Simulation summary

[PET-OMat-S (machine-learned potential)] CuMnSn (Pnma): bulk modulus B = 72 GPa